Computed values

formula & space group & functional & result \\
\hline
Sc$_3$Au$_4$Ga$_4$ & Immm, orthorhombic & DFT-r2SCAN & interband contribution to ε$_2$ at 3 eV 15; interband contribution to ε$_2$ at 5 eV 8.3 \\
HfNbMnFe & F-43m & DFT-r2SCAN & interband contribution to ε$_2$ at 0.5 eV 81; interband contribution to ε$_2$ at 0.75 eV 54; interband contribution to ε$_2$ at 1 eV 31; interband contribution to ε$_2$ at 1.25 eV 27; interband contribution to ε$_2$ at 1.5 eV 26; interband contribution to ε$_2$ at 2 eV 31 \\
SrMg$_2$In$_6$ & Immm, orthorhombic & DFT-r2SCAN & interband contribution to ε$_2$ at 3 eV 16; interband contribution to ε$_2$ at 5 eV 2.7 \\
TaNi$_3$Pd$_2$ & Cmmm, orthorhombic & DFT-r2SCAN & interband contribution to ε$_2$ at 0.5 eV 68; interband contribution to ε$_2$ at 0.75 eV 39; interband contribution to ε$_2$ at 1 eV 35; interband contribution to ε$_2$ at 1.25 eV 46; interband contribution to ε$_2$ at 1.5 eV 54; interband contribution to ε$_2$ at 2 eV 28 \\
InSbS$_2$ & R-3m, rhombohedral & r2SCAN+rVV10 & interband contribution to ε$_2$ at 3 eV 11; interband contribution to ε$_2$ at 5 eV 8.8 \\
Y$_6$Bi$_2$Sb$_3$Te & C2/m, monoclinic & r2SCAN+rVV10 & interband contribution to ε$_2$ at 0.5 eV 0.85; interband contribution to ε$_2$ at 0.75 eV 0.81; interband contribution to ε$_2$ at 1 eV 3.0; interband contribution to ε$_2$ at 1.25 eV 7.5; interband contribution to ε$_2$ at 1.5 eV 8.6; interband contribution to ε$_2$ at 2 eV 11 \\
ThNi$_2$B$_2$C & I4/mmm, tetragonal & DFT-r2SCAN & interband contribution to ε$_2$ at 3 eV 9.4; interband contribution to ε$_2$ at 5 eV 6.5 \\
YCr$_2$Si$_2$ & I4/mmm, tetragonal & DFT-r2SCAN & interband contribution to ε$_2$ at 0.5 eV 8.8; interband contribution to ε$_2$ at 0.75 eV 27; interband contribution to ε$_2$ at 1 eV 24; interband contribution to ε$_2$ at 1.25 eV 16; interband contribution to ε$_2$ at 1.5 eV 12; interband contribution to ε$_2$ at 2 eV 28 \\
YPd$_3$Zn$_2$ & P6/mmm, hexagonal & DFT-r2SCAN & interband contribution to ε$_2$ at 3 eV 6.9; interband contribution to ε$_2$ at 5 eV 5.3 \\
Cu$_4$Zn & I4/m, tetragonal & DFT-r2SCAN & interband contribution to ε$_2$ at 3 eV 5.6; interband contribution to ε$_2$ at 5 eV 6.4 \\
LiMnH$_3$ & Pmmn, orthorhombic & DFT-r2SCAN & interband contribution to ε$_2$ at 3 eV 5.2; interband contribution to ε$_2$ at 5 eV 4.4 \\
YAu$_6$Ga & C2/m, monoclinic & DFT-r2SCAN & interband contribution to ε$_2$ at 3 eV 8.7; interband contribution to ε$_2$ at 5 eV 6.2 \\